HSE06 on r2SCAN geometries gives a Zn atom (neighbours O at 1.93, 1.95 and 1.95 Å; nearest metal Ga at 2.70 Å; 2.26 Å from the defect) at an O vacancy (charge +1; the missing O was bonded to 2 Ga and 3 Zn; nearest metals Ga at 1.6 Å, Zn at 2.3 Å, Zn at 2.4 Å, Ga at 2.4 Å and Zn at 2.4 Å) in low-density amorphous structure of InGaZnO4 at 5.53 grams per cubic centimetre (remark: not checked against measurements; a learned potential made the glass; the isotropic part lacks core polarization; this form is never the stable one in HSE06) an a_iso(⁶⁷Zn) of 5.7 MHz, a smallest-magnitude principal value of the ⁶⁷Zn hyperfine tensor of 1.1 MHz, an intermediate-magnitude principal value of the ⁶⁷Zn hyperfine tensor of 4.8 MHz and a zinc-67 principal hyperfine parameter A of largest magnitude of 11.2 MHz.